Computed values

compound; case; theory; remark; result
HF cleavage of the Si-O bond of SiH(CH3)2-OSiH3, a cluster model of a silylated oxide or low-k film, in water; 3 further explicit waters, etchant at 1 mol/L, associative path; ωB97M-V/SMD//B3LYP-D4; "this method missed its lab check; the change with temperature is unreliable"; "overall free-energy barrier ΔG‡ (80 °C, largest climb from the reactants or any earlier minimum) 96.4 kJ/mol; common logarithm of the transition-state theory (TST) rate per bond per second in 1 molar etchant at 80 °C -1.4"
C_i point defect near the interface of a-Al2O3 on a-InGaZn4O7; 1.8 Å into the amorphous InGaZn4O7 from interface 1, bonded to 3 O at charge +4, bonded to 1 O + 2 Zn at charge 0; HISS; "one site in one model; one charge is only metastable; not converged with the cell's size; its depth differs with its charge; the same calculation in HSE06 missed its lab check"; E(+2/+1) − EV, with EV of amorphous InGaZn4O7 4.50 eV
bare (111)-oriented platinum surface; Zn atom (bonded to 3 Pt of the surface) of the adsorbed product of the step ZnEt* → Zn* + Et* (earlier: ZnEt2 dissociates at its bond to Et), coverage 0.94 per nm²; RPBE ΔSCF on r²SCAN+rVV10 geometries; "its lab check passed, but had no case like this; the program warned about the relaxation's electronic state; its calibration, in a metal, may not carry over; the product may have lower forms"; Zn 2p3/2 core-level binding energy (CLBE, Fermi-level reference, aligned to one measured peak) 1020.92 eV
GaN; Sr_Ga, charge 0, spin 1/2, about Cs symmetry; r²SCAN on HSE06 geometries; -; "sum of Ga atomic spin populations -0.02 electrons; sum of N atomic spin populations 0.98 electrons; sum of Sr atomic spin populations 0.04 electrons"
silicon monovacancy near the interface of Si2N2O with the (001) face of silicon; 5.2 Å into the Si from interface 1, at a site bonded to 4 Si, Fermi level at the VBM of Si, against Si; HISS; "one site in one model; not checked against measurements"; "E_f (q = +2) 3.79 eV; E_f (q = 0) 3.79 eV"
aqueous conversion of [Sn(C2H3O2)(OH)(H2O)] (distorted trigonal pyramidal, singlet, ligand bound by 1 carboxyl O) to [Sn(C2H3O2)(OH)(H2O)] (seesaw, singlet, ligand bound by 2 carboxyl O); ligand, in any protonation state: acetate; PBE0-D3(BJ)/SMD//B3LYP-D4 with no outer waters; not checked against measurements; change in standard Gibbs free energy at 25 °C 1.9 kJ/mol
cleavage of Si3H8* into SiH3SiHSiH3* + H* on a NbSi2(10-12) slab terminated by Si and pre-covered by 7.8 CH3 per nm²; 1.53 nm² cell; RPBE//rev-vdW-DF2; "the barrier may be too high, as the path starts above the reactants' lowest state; the surface itself rearranges; the layer rearranges into a higher form than its reference, and a lower one may exist; may include a further rebuilding of the surface; it binds differently on the clean surface"; change in apparent activation energy relative to the clean surface, both measured from the gas phase 2.48 eV
Si(100)-(2×1), with one H on each dimer atom; "band of the antisymmetric N-C stretch of CH2 bonded to C and N (mixed with the rock of CH3 bonded to C; rock of CH2 bonded to C and N; 6 modes per cell) at the reacting site after the step Si-H* + Hf(NEt2)4 → Si-Hf(NEt2)3* + HNEt2, 1.2 nm² cell"; DFT (PBEsol); "not checked against measurements; the product may have lower forms; rough, from few k-points"; absolute IR intensity A per cell (E ∥ surface, both directions summed) 200 km/mol
Ga-Zn-O in the amorphous phase (Ga:Zn at. ratio 2:1); "O atom (bonded to 3 Ga; 2.87 Å from the defect) at an O vacancy holding one H (charge +1; as H on metal; the missing O was bonded to 2 Ga and 2 Zn; nearest metals Zn at 1.9 Å, Ga at 1.9 Å, Zn at 2.4 Å, Ga at 2.4 Å and Zn at 3.4 Å)"; DFT (r2SCAN); "such values missed their lab check; a learned potential made the glass"; "¹⁷O quadrupolar coupling constant C_Q 5.97 MHz; ηQ 0.36"
β-Si3N4(0001) with surface densities of 6.0 nm⁻² for NH2 and 6.0 nm⁻² for NH; loss peak (mostly the symmetric C-H stretch of CH3 bonded to N) in the infrared difference spectrum (after less before, reacting groups only, field normal to the surface, 20 cm-1 line width) of the step N-Hf(NH2)(NMe2)2* + NH3 → N-Hf(NH2)2(NMe2)* + HNMe2 (earlier: Hf(NMe2)4 binds at N-H and loses NMe2 as HNMe2, then NH3 replaces the grafted group's NMe2 with NH2, releasing HNMe2), 1.5 nm² cell; r²SCAN+rVV10; "not checked against measurements; the product may have lower forms"; equivalent single-line IR intensity of the bleach (peak-height basis, per cell) 77 km/mol
interstitial Si near the interface of Si4O5N2 on Si(001); 0.3 Å into the amorphous Si4O5N2 from interface 1, bonded to 1 N + 3 Si at charge +2, bonded to 1 O + 2 Si at charge -2, Fermi level at the VBM of Si, against Si; DFT (r2SCAN); "one site in one model; includes a wider rearrangement of the stack; a charge may be bound only by the small cell; not checked against measurements"; E_f (q = -1) 2.94 eV
isolated O atom on unsupported monolayer MoS2 (1H phase) with one upper-surface S vacancy; -; RPBE-D3(0) on r²SCAN+rVV10 geometries; "r2SCAN+rVV10 missed the one such barrier measured; bonds of the sheet break open; the guest pulls one of the sheet's atoms from its place; partly strain, at r2SCAN+rVV10's lattice constant"; "ΔE from the free atom to the saddle point for through-sheet diffusion -0.56 eV; energy relative to ½ O2 at the transition state for passing through 2.32 eV; saddle-point energy for passage through the sheet, relative to the pristine-sheet adatom 2.84 eV"